otherwise clean (110)-oriented InSb surface, reaction C2H5* + H* → C2H6(g) (recombinative desorption) at two top atoms that face each other across a trough (In-C2H5 and Sb-H), cell cross-section 1.80 nm² parallel to the surface; r2SCAN+rVV10; zero-point correction to the activation barrier -0.05 eV; zero-point vibrational contribution to the energy of reaction to the separated products 0.11 eV
θ-TaN(0001), with a full layer of NH in the places of the next N, reaction N-H* + Hf(NMe2)4 → N-Hf(NMe2)3* + HNMe2 (first ligand exchange), 0.89 nm² cell; r2SCAN+rVV10 (remark: crowded by its periodic images; its electronic state is in doubt); zero-point energy correction to the activation energy from the adsorbed state -0.13 eV; difference in zero-point energy between the transition state and the separated reactants -0.12 eV
clean GaN(10-10), reaction Ga(CH3)3(g) → Ga(CH3)2* + CH3* (dissociative adsorption; Ga(CH3)2 goes to the N atom and CH3 to the B atom) at two bonded surface atoms (bare B and bare N), 1.32 nm² cell; r2SCAN+rVV10; zero-point energy correction to the activation energy from the adsorbed state 0.00 eV; difference in zero-point energy between the transition state and the separated reactants 0.04 eV; zero-point correction to E_ads before reaction 0.04 eV; ΔE_ZPE of the product state, referenced to the separated reactants 0.08 eV
hydroxylated α-Al2O3(0001), with 15.3 bridging OH per nm², reaction O-H* + Ta(NtBu)(NMe2)3 → O-Ta(NtBu)(NMe2)2* + HNMe2 (first ligand exchange), calculated in a cell of 1.37 square nanometers; r2SCAN+rVV10; zero-point energy correction to the activation barrier from the adsorbed state -0.08 eV; zero-point vibrational energy (ZPVE) correction to the transition state energy with respect to the isolated reactants -0.08 eV; zero-point correction to the adsorption energy of the unreacted molecule 0.00 eV
NH2/OH/NH-terminated a-Si2N2O (1.7, 3.4 and 3.4 groups/nm², respectively), etch step (*N)(*O)2Si(NH2) + HF(g) → (*O)2SiF(NH2) + *NH (HF breaking the Si-N back bond), cleavage of the 1.72 Å bond of the Si initially coordinated by O at 1.63 and 1.64 Å and N at 1.71 and 1.72 Å, cell area 1.18 nm²; r2SCAN+rVV10 (remark: one patch of a glass that a learned potential made; one site of one small amorphous model; the surface is metastable, as it has a lower form); ZPE correction to the activation energy from the adsorbed state -0.08 eV; zero-point correction to the barrier measured from the separated reactants 0.01 eV; ΔZPE for reactant adsorption 0.09 eV
clean bixbyite In2O3(111) surface, etch step CCl4(g) → CCl3 (near the surface, with no covalent bond to it) + Cl (on 2 In), where the CCl3 is held as a cation (CCl4 breaking its C-Cl bond), computational cell spanning 1.78 nm² in the surface plane; r2SCAN+rVV10; ZPE correction to the activation energy from the adsorbed state -0.02 eV; zero-point correction to the barrier measured from the separated reactants 0.00 eV; ΔZPE for reactant adsorption 0.02 eV; vibrational zero-point correction to the product energy with respect to the infinitely separated reactants 0.01 eV
(101) surface of α-cristobalite SiO2 with 4.9 Q³ silanols per nm², reaction O-WF5* + MeOH → O-WF4(OMe)* + HF (co-reactant's ligand exchange; following O-H* + WF6 → O-WF5* + HF; the grafted W is bonded to one O of the surface), calculated in a cell of 1.63 square nanometers; r2SCAN+rVV10; zero-point energy correction to the activation barrier from the adsorbed state -0.10 eV; zero-point vibrational energy (ZPVE) correction to the transition state energy with respect to the isolated reactants -0.04 eV; zero-point correction to the adsorption energy of the unreacted molecule 0.07 eV; vibrational zero-point energy of the separated products relative to the separated reactants -0.05 eV
bare anatase TiO2 (101) slab, reaction AlMe2* → AlMe* + Me* (further dissociation; following AlMe3 → AlMe2* + Me*; the grafted Al is bonded to two O of the surface), cell cross-section 1.16 nm² parallel to the surface; r2SCAN+rVV10; zero-point correction to the activation barrier -0.01 eV; difference in zero-point energy between products and reactants (products minus reactants) 0.01 eV
bare monoclinic HfO2(-111), reaction AlMe2* → AlMe* + Me* (further dissociation; following AlMe3 → AlMe2* + Me*; the grafted Al is bonded to two O of the surface), 1.31 nm² cell; r2SCAN+rVV10; zero-point correction to the activation barrier -0.04 eV; zero-point correction to the reaction energy -0.03 eV
otherwise clean GaN(10-10), reaction N2H4(g) + Cl* → N2H3* + HCl(g) (exchange with a surface group; the molecule's H atom bonds to the surface group's Cl atom, and the rest of the molecule stays on the surface) at a surface Ga atom, a neighbouring N bears H, 1.32 nm² cell; r2SCAN+rVV10 (remark: the saddle covers only part of the step; the saddle may be that of another motion); zero-point energy correction to the activation energy from the adsorbed state -0.04 eV; difference in zero-point energy between the transition state and the separated reactants 0.04 eV
GaAs(110), with one OH on each top Ga and one H on each top As, reaction O-H* + SiH3(NiPr2) → O-SiH3* + HNiPr2 (first ligand exchange), 1.35 nm² cell; r2SCAN+rVV10; zero-point energy correction to the activation energy from the adsorbed state -0.09 eV; difference in zero-point energy between the transition state and the separated reactants -0.06 eV; zero-point correction to E_ads before reaction 0.03 eV; zero-point vibrational contribution to the energy of reaction, from isolated reactants to isolated products 0.04 eV
β-phase Si3N4(0001) at coverages of 6.0 NH2 nm⁻² and 6.0 NH nm⁻², reaction N-Ta(NMe2)4* + N2H4 → N-Ta(NMe2)3(NHNH2)* + HNMe2 (co-reactant's ligand exchange; following N-H* + Ta(NMe2)5 → N-Ta(NMe2)4* + HNMe2; the grafted Ta is bonded to one NH of the surface), calculated in a cell of 1.50 square nanometers; r2SCAN+rVV10; zero-point energy correction to the activation barrier from the adsorbed state -0.12 eV; zero-point vibrational energy (ZPVE) correction to the transition state energy with respect to the isolated reactants -0.11 eV; zero-point correction to the adsorption energy of the unreacted molecule 0.01 eV; vibrational zero-point energy of the separated products relative to the separated reactants 0.02 eV